Crystal & Space group & System & Method & Result \\
\hline
Ti2InN MAX phase & - & substitutional boron on the nitrogen site (B_N), 1 in 8 & DFT (r2SCAN) & lattice constant a 3.104 Å; length of lattice vector c 13.95 Å; ⟨d_NN⟩ (dopant site, 6-fold coordination) 2.149 Å; volume change per atom 1.686 % \\
CaCdO2 & P4/mmm & - & DFT (r2SCAN) & lattice constant a 4.281 Å; length of lattice vector c 3.166 Å; D_calc 5.281 g cm⁻³; ⟨d_NN⟩ 2.271 Å; avg. distance from Cd to its 4 NNs 2.140 Å \\
L12 Ni3Si & - & substitutional aluminum on the nickel site (Al_Ni), 1 in 24 & DFT (r2SCAN) & lattice constant a 3.477 Å; ⟨d_NN⟩ (dopant site, 12-fold coordination) 2.482 Å; volume change per atom 1.064 % \\
ordered In0.25Ga0.75Se0.875S0.125 & - & substitutional iodine on the selenium site (I_Se) (site 1 of 7) in a sheet, 1 in 14 & DFT (r2SCAN) & lattice constant a 3.835 Å; b 13.37 Å; thickness between the outermost atoms 5.354 Å; ⟨d_NN⟩ (dopant site, 3-fold coordination) 2.960 Å; relative variation of the area per atom 1.641 % \\